{"compound": "SnH₆S₂Cl₆", "space_group": "P2₁3", "method": "HSE06 with spin-orbit coupling", "energy gap Eg from the HSE06 hybrid functional with spin–orbit interaction [eV]": 3.85, "valence-band-edge spin splitting calculated with HSE06 [meV]": 0.000, "HSE06 spin splitting at the conduction band minimum [meV]": 0.000, "HSE06 linear spin-splitting constant α_CBM [eV Å]": 0.00, "Rashba contribution to the spin texture at the conduction band edge (HSE06) [%]": 0.00, "ΔE_valley (VBM, HSE06) [meV]": 0.000}
{"compound": "AuGaSe₂", "space_group": "I4̄2d", "method": "HSE06 with spin-orbit coupling", "energy gap Eg from the HSE06 hybrid functional with spin–orbit interaction [eV]": 0.00}
{"compound": "Ag₂HgSnSe₄", "space_group": "I4̄", "method": "HSE06 with spin-orbit coupling", "energy gap Eg from the HSE06 hybrid functional with spin–orbit interaction [eV]": 0.34, "ΔSO (HSE06+SOC) [eV]": 0.282, "valence-band-edge spin splitting calculated with HSE06 [meV]": 3, "linear spin-splitting coefficient at the valence band maximum (HSE06) [eV Å]": 0.20, "Rashba contribution to the spin texture at the valence band edge (HSE06) [%]": 0.00, "HSE06 VB-edge uniaxial spin fraction [%]": 51}
{"compound": "BiSbTe₃", "space_group": "R3m", "method": "HSE06 with spin-orbit coupling", "energy gap Eg from the HSE06 hybrid functional with spin–orbit interaction [eV]": 0.00}